Simulation summary

1. MoNbN2 [#187], +1.12% shear strain between [0001] and [11-20]: GGA-PBE density of states within about 0.2 eV of the Fermi level 0.474 states/eV per atom, mean Fermi velocity 3.806 10⁵ m/s, energy relative to the unstrained cell 0.388 meV/atom, shear stress 1.105 GPa
2. Li5ZrNAs2 [P4/mmm]: WC density of states within about 0.2 eV of the Fermi level 0.103 states/eV per atom